- BiSb7Te12 in C2/m: r2SCAN+rVV10 mean force-constant self-term for Bi 71 N/m, mean force-constant self-term for Sb 67 N/m, mean force-constant self-term for Te 65 N/m
- Au3C2O8 in P21/c, No. 14: r2SCAN meta-GGA mean force-constant self-term for Au 369 N/m, mean force-constant self-term for C 839 N/m, mean force-constant self-term for O 358 N/m
- LaO3 in Cmcm, No. 63: r2SCAN meta-GGA mean force-constant self-term for La 185 N/m, mean force-constant self-term for O 202 N/m
- Al3Fe4Si in P4/mmm, No. 123: r2SCAN meta-GGA mean force-constant self-term for Fe 189 N/m, mean force-constant self-term for Al 162 N/m, mean force-constant self-term for Si 200 N/m
- BaS2Sr in R-3m, No. 166: r2SCAN+rVV10 mean force-constant self-term for Ba 81 N/m, mean force-constant self-term for Sr 78 N/m, mean force-constant self-term for S 71 N/m
- AgRhS4Sn in Imma, No. 74: r2SCAN meta-GGA mean force-constant self-term for Ag 56 N/m, mean force-constant self-term for Rh 271 N/m, mean force-constant self-term for Sn 178 N/m, mean force-constant self-term for S 157 N/m
- Al2As6Sr5 in Pbam, No. 55: r2SCAN+rVV10 mean force-constant self-term for Sr 78 N/m, mean force-constant self-term for Al 114 N/m, mean force-constant self-term for As 102 N/m
- CrF6Ir in R-3, No. 148: r2SCAN+U mean force-constant self-term for Cr 417 N/m, mean force-constant self-term for Ir 616 N/m, mean force-constant self-term for F 171 N/m
- C4HfTi3 in Pm-3m, No. 221: r2SCAN meta-GGA mean force-constant self-term for Hf 404 N/m, mean force-constant self-term for Ti 248 N/m, mean force-constant self-term for C 242 N/m
- 2H-MoS2 in P63/mmc: r2SCAN+rVV10 mean force-constant self-term for Mo 419 N/m, mean force-constant self-term for S 210 N/m
- 2H-AgAlO2: r2SCAN meta-GGA mean force-constant self-term for Ag 160 N/m, mean force-constant self-term for Al 307 N/m, mean force-constant self-term for O 258 N/m
- Ca2ZnAsN in P21/m: r2SCAN meta-GGA mean force-constant self-term for Ca 94 N/m, mean force-constant self-term for Zn 153 N/m, mean force-constant self-term for As 113 N/m, mean force-constant self-term for N 155 N/m
- F6In2MgV in Fm-3m, No. 225: r2SCAN+U mean force-constant self-term for Mg 161 N/m, mean force-constant self-term for In 33 N/m, mean force-constant self-term for V 214 N/m, mean force-constant self-term for F 76 N/m
- As7In8Sb in F-43m, No. 216: r2SCAN+rVV10 mean force-constant self-term for In 127 N/m, mean force-constant self-term for Sb 160 N/m, mean force-constant self-term for As 146 N/m
- CoO6RhSr3 in C2/c, No. 15: r2SCAN+U mean force-constant self-term for Sr 125 N/m, mean force-constant self-term for Co 111 N/m, mean force-constant self-term for Rh 559 N/m, mean force-constant self-term for O 158 N/m
- AsFO4Ti in C2/c, No. 15: r2SCAN meta-GGA mean force-constant self-term for Ti 368 N/m, mean force-constant self-term for As 763 N/m, mean force-constant self-term for O 279 N/m, mean force-constant self-term for F 126 N/m